Calculated properties

When C at the O position in beta-gallium oxide (-2 charge state, on the oxygen site with 4 gallium neighbors between 1.87 and 2.07 Å) is calculated with r2SCAN, the net Bader charge of one gallium atom located 1.9 Å from the center of the defect, for the lower-valued of 2 kinds of site there is 1.65 e, the q_Bader(Ga) for one atom 1.9 Å from the defect center (higher of 2 distinct values at this distance) is 1.76 e, the mean QTAIM charge q(Ga) of 2 atoms 2.0 Å from the centre of the defect is 1.79 e, the Bader charge of one O atom 2.7 Å from the defect center is -1.31 e, the mean QTAIM charge q(O) of 2 atoms 2.8 Å from the centre of the defect is -1.32 e and the mean QTAIM charge q(O) of 4 atoms 3.0 Å from the centre of the defect is -1.31 e.
When a surface Ga atom (bonded to 4 O, and to N of the adsorbate; 2.0 Å below the adsorbate-free surface's top heavy atom) beside intact adsorbed Zr(NMe2)4 on bare a-InGaZnO4 (0.86 nm⁻² coverage) is calculated with r2SCAN on r2SCAN+rVV10 geometries (remark: one small patch, and a learned potential made the glass; partly dissociated, with a bond stretched by over 18%), the Ga Bader charge (ground state) is 1.90 e and the Ga Bader charge (core-hole state, incl. hole charge) is 2.27 e.
We ran r2SCAN on a F interstitial in wurtzite gallium nitride (charge +1, atom: Ga with 4 N at 1.88 to 2.44 Å and 1 F at 1.92 Å, 1.9 Å from the defect) and found that its net Bader charge on Ga in the ground state is 1.68 e and its defect-induced change in the Bader charge on gallium is 0.07 e.